DFT results

compound	case	method	remark	passivation reaction energy (negative if exothermic) exchanging atoms with α-rhombohedral B and Si (Fermi level at mid-gap of Si) [eV]
Si dangling bond (backed by two O and one Si) with B in place of the Si near the interface of SiO2 on Si(110)	in the amorphous SiO<sub>2</sub>, 1.4 Å away from interface 1	HISS	one site in one model; not checked against measurements	-0.95